[r2SCAN] YCoRu2C (P4/mmm, no. 123), recoil-free γ-ray resonance absorption by ruthenium-99: isomer shift (IS) at the Ru site relative to Ru metal = -0.32 mm/s, e²qQ for Ru = 0.51 mm/s, Vzz at the Ru nucleus = 6.55 ×10²¹ V/m², electric field gradient asymmetry η at the ruthenium nucleus = 0.78
[r2SCAN] Mn5Co4Ru (P4/mmm, no. 123), recoil-free γ-ray resonance absorption by ruthenium-99: isomer shift (IS) at the Ru site relative to Ru metal = -0.01 mm/s, e²qQ for Ru = -0.05 mm/s, Vzz at the Ru nucleus = -0.64 ×10²¹ V/m², electric field gradient asymmetry η at the ruthenium nucleus = 0.00
[r2SCAN] RuOsP4 (P2/m), 99Ru Mössbauer spectrum: isomer shift (IS) at the Ru site relative to Ru metal = -0.25 mm/s, e²qQ for Ru = 1.37 mm/s, Vzz at the Ru nucleus = 17.6 ×10²¹ V/m², electric field gradient asymmetry η at the ruthenium nucleus = 0.83
[r2SCAN] Fe2RuIr6 (P-1, no. 2), recoil-free γ-ray resonance absorption by ruthenium-99: isomer shift (IS) at the Ru site relative to Ru metal = -0.18 mm/s, e²qQ for Ru = 0.29 mm/s, Vzz at the Ru nucleus = 3.80 ×10²¹ V/m², electric field gradient asymmetry η at the ruthenium nucleus = 0.82
[r2SCAN] RuIn2 (P4/mmm, no. 123), recoil-free γ-ray resonance absorption by ruthenium-99: isomer shift (IS) at the Ru site relative to Ru metal = -0.65 mm/s, e²qQ for Ru = -0.40 mm/s, Vzz at the Ru nucleus = -5.21 ×10²¹ V/m², electric field gradient asymmetry η at the ruthenium nucleus = 0.00
[r2SCAN] TaRu2Pt (P4/mmm, no. 123), recoil-free γ-ray resonance absorption by ruthenium-99: isomer shift (IS) at the Ru site relative to Ru metal = -0.11 mm/s, e²qQ for Ru = -0.06 mm/s, Vzz at the Ru nucleus = -0.80 ×10²¹ V/m², electric field gradient asymmetry η at the ruthenium nucleus = 0.90
[r2SCAN] RuRhP (Pnma, no. 62), recoil-free γ-ray resonance absorption by ruthenium-99: isomer shift (IS) at the Ru site relative to Ru metal = -0.38 mm/s, e²qQ for Ru = -0.18 mm/s, Vzz at the Ru nucleus = -2.28 ×10²¹ V/m², electric field gradient asymmetry η at the ruthenium nucleus = 0.76
[r2SCAN] Ti4RuCu (P4/mmm, no. 123), recoil-free γ-ray resonance absorption by ruthenium-99: isomer shift (IS) at the Ru site relative to Ru metal = 0.08 mm/s, e²qQ for Ru = 0.15 mm/s, Vzz at the Ru nucleus = 2.00 ×10²¹ V/m², electric field gradient asymmetry η at the ruthenium nucleus = 0.00